Simulation summary

HSE06 run on O vacancy with 2 N replacing 2 neighboring O near the a-SiO2/a-InGaZnO4 interface (model 2), 0.5 Å deep in a-InGaZnO4, measured from interface 2 (remark: one site in one model; the defect moves or rebonds away from this site) finished: net spin magnetic moment in charge state -2 = 0.00 μB
HSE06 run on As dangling bond (backed by one As, one Ga and one In) with O in place of the As near the interface of Al2O3 on As-terminated In0.5Ga0.5As(001), 0.9 Å into the In0.5Ga0.5As from its upper (001) interface with Al2O3, arsenic-terminated (interface 1) (remark: one site in one model; the defect moves or rebonds away from this site; its depth differs with its charge) finished: net spin magnetic moment in charge state +2 = 0.00 μB, distance from the O atom to its nearest bonded neighbor, As, in the +2 charge state = 1.926 Å, IAO charge of the O atom, charge state +2 = -0.72 e
HSE06 run on SiO2 layer on Si(111) (model no. 2), Si dangling bond (backed by three Si, a centre of the Pb family) near the interface, z = 1.1 Å into Si, with z = 0 at interface 2 (remark: one site in one model) finished: net spin magnetic moment in charge state +1 = 0.00 μB, shortest bond distance from the Si atom, to a neighboring Si, charge state +1 = 2.308 Å, IAO charge of the Si atom, charge state +1 = 0.27 e
HSE06 run on an O vacancy near the interface of amorphous HfO2 on amorphous InGaZn4O7, 5.1 Å into the amorphous InGaZn4O7 from interface 2, at a site bonded to 2 Ga + 2 Zn (remark: one site in one model; the defect moves or rebonds away from this site) finished: net spin magnetic moment in charge state +2 = 0.00 μB, closest Ga···Zn approach across the vacancy at charge state +2 = 2.98 Å
HSE06 run on fluorine ad-atom on a free-standing GaSe sheet one layer thick (remark: the same atoms are lower as another defect; such sites, shapes and spins missed their lab check) finished: total magnetic moment (spin only) in charge state +1 = 0.0 μB, F–Ga bond length to the nearest neighbor (q = +1) = 1.76 Å, z(F) − z(outer atomic plane), charge state q = +1 = 2.32 Å, net atomic charge of F from Bader analysis, charge state +1 = -0.74 e, total magnetic moment (spin only) in charge state 0 = 1 μB, F–Ga bond length to the nearest neighbor (q = 0) = 1.77 Å
RPBE-D3(0) on r²SCAN+rVV10 geometries run on one bromine atom on suspended graphene containing a single carbon vacancy, at the penetration transition state finished: net spin magnetisation = 1 μB
HSE06 run on P-for-S substitution in a freestanding 1T-phase PtS2 monolayer (remark: such sites, shapes and spins missed their lab check) finished: total magnetic moment (spin only) in charge state +1 = 0.0 μB, P–Pt bond length to the nearest neighbor (q = +1) = 2.24 Å, net atomic charge of P from Bader analysis, charge state +1 = 0.56 e, total magnetic moment (spin only) in charge state 0 = 1 μB, P–Pt bond length to the nearest neighbor (q = 0) = 2.30 Å, net atomic charge of P from Bader analysis, charge state 0 = 0.38 e
HSE06 run on O vacancy near the (1-100)-oriented 4H-SiC/SiO2 interface, a-SiO2 side, 1.2 Å from interface 2, site with 2 Si nearest neighbors (remark: one site in one model) finished: net spin magnetic moment in charge state +2 = 0.00 μB, shortest Si-Si distance across the vacancy in charge state +2 = 3.82 Å